At the LAK on r²SCAN geometries level, a Zn atom (bonded to 4 O; 3.33 Å from the defect) at an O vacancy holding one H (charge -1; as H on metal; the missing O was bonded to 2 In, 1 Ga and 1 Zn; nearest metals In at 1.6 Å, In at 2.0 Å, Zn at 2.2 Å, Ga at 3.3 Å and Ga at 3.4 Å) in amorphous form of InGaZnO₄ (remark: such values missed their lab check; a learned potential made the glass; metals trap two of the electrons, and in HSE06 such forms are almost never as stable as charge +1) shows a zinc-67 quadrupolar coupling C_Q of 19.1 MHz.